First-principles data

r²SCAN predicts that PbPt4Rh3O8 (R-3m) has a phonon-limited resistivity at 300 K along the best direction in r2SCAN of 45.63 μΩ cm, a ratio of the highest to the lowest resistivity by direction in r2SCAN of 22.55, a phonon-limited resistivity at 77 K by Ziman's formula in r2SCAN of 15.28 μΩ cm, a rise of the phonon-limited resistivity with temperature at 300 K in r2SCAN of 0.350 % per K, a Drude lifetime of the electrons at 300 K of 8.1 fs and a plasma energy in r2SCAN of 3.00 eV.

r²SCAN gives Sc3ZnAl7Ge (Cmcm) a phonon-limited resistivity at 300 K along the best direction in r2SCAN of 11.06 μΩ cm.

r²SCAN gives YTcRu (Ima2) a phonon-limited resistivity at 300 K along the best direction in r2SCAN of 45.98 μΩ cm, a ratio of the highest to the lowest resistivity by direction in r2SCAN of 1.48, a phonon-limited resistivity at 77 K by Ziman's formula in r2SCAN of 10.41 μΩ cm, a rise of the phonon-limited resistivity with temperature at 300 K in r2SCAN of 0.350 % per K, a Drude lifetime of the electrons at 300 K in r2SCAN of 4.6 fs and a plasma energy in r2SCAN of 4.39 eV.

r²SCAN predicts that ErHg (Pm-3m) has a phonon-limited resistivity at 300 K along the best direction in r2SCAN of 29.12 μΩ cm, a ratio of the highest to the lowest resistivity by direction in r2SCAN of 1.00, a phonon-limited resistivity at 77 K by Ziman's formula in r2SCAN of 6.65 μΩ cm, a rise of the phonon-limited resistivity with temperature at 300 K in r2SCAN of 0.339 % per K, a Drude lifetime of the electrons at 300 K of 6.5 fs and a plasma energy in r2SCAN of 5.10 eV.

r²SCAN predicts that Ti3BeB5 (P-62m) has a phonon-limited resistivity at 300 K along the best direction in r2SCAN of 6.92 μΩ cm, a ratio of the highest to the lowest resistivity by direction in r2SCAN of 1.61, a phonon-limited resistivity at 77 K by Ziman's formula in r2SCAN of 0.23 μΩ cm, a rise of the phonon-limited resistivity with temperature at 300 K of 0.533 % per K, a Drude lifetime of the electrons at 300 K in r2SCAN of 29.8 fs and a plasma energy in r2SCAN of 4.56 eV.

r²SCAN predicts that V3Be7Si2 (R3m) has a phonon-limited resistivity at 300 K along the best direction in r2SCAN of 28.91 μΩ cm, a ratio of the highest to the lowest resistivity by direction in r2SCAN of 1.71, a phonon-limited resistivity at 77 K by Ziman's formula in r2SCAN of 2.09 μΩ cm, a rise of the phonon-limited resistivity with temperature at 300 K of 0.452 % per K, a Drude lifetime of the electrons at 300 K in r2SCAN of 15.6 fs and a plasma energy in r2SCAN of 3.06 eV.

r²SCAN predicts that Zr4B6S (P63/mmc) has a phonon-limited resistivity at 300 K along the best direction in r2SCAN of 7.69 μΩ cm, a ratio of the highest to the lowest resistivity by direction in r2SCAN of 2.75, a phonon-limited resistivity at 77 K by Ziman's formula in r2SCAN of 0.57 μΩ cm, a rise of the phonon-limited resistivity with temperature at 300 K in r2SCAN of 0.477 % per K, a Drude lifetime of the electrons at 300 K in r2SCAN of 39.6 fs and a plasma energy in r2SCAN of 3.56 eV.

r²SCAN gives In3SnO6 (R3) a phonon-limited resistivity at 300 K along the best direction in r2SCAN of 49.28 μΩ cm, a ratio of the highest to the lowest resistivity by direction in r2SCAN of 1.21, a phonon-limited resistivity at 77 K by Ziman's formula in r2SCAN of 5.52 μΩ cm, a rise of the phonon-limited resistivity with temperature at 300 K in r2SCAN of 0.408 % per K, a Drude lifetime of the electrons at 300 K in r2SCAN of 7.9 fs and a plasma energy in r2SCAN of 3.44 eV.